crystal, symmetry, case, theory, result
double perovskite BYNO, -, "(110) facet, slab thickness = 9.0 Å", DFT (r2SCAN), γ_surf 1.43 J/m2
NbTi2N3, Immm, "(010) facet, slab thickness = 4.3 Å", RPBE, work function Φ 2.62 eV
Al2GaPAs2, Imm2, -, DFT (PBE), lattice constant a 4.003 Å; length of lattice vector b 12.00 Å; cell parameter along the c axis 5.657 Å; crystal density 3.721 g/cm3; average nearest-neighbor distance ⟨d_NN⟩ 2.418 Å; shortest interatomic distance 2.384 Å
Fe2P-type dinickel phosphide, -, "(10-10) facet, slab thickness = 10.1 Å", DFT (PBEsol), γ_surf 1.46 J/m2
Ta5ZrC6, P-3m1, "substitutional boron impurity at the carbon site (site 1 of 3), 1 of 24 replaced", DFT (r2SCAN), substitution energy E_sub 0.08 eV
KInP2S7, C2, -, HSE06@PBE, computed max. energy gap near E_F 3.019 eV; computed energy of the lowest unoccupied state relative to the highest occupied state 3.019 eV
ZnPdMg4, C2/m, "(100) facet, slab thickness = 10.1 Å", DFT (PBE), work function Φ 3.38 eV
TiVO4, Pc, "(010) surface, 4.6 Å film", MACE-MPA-0 (machine-learned potential), γ_surf 0.70 J/m2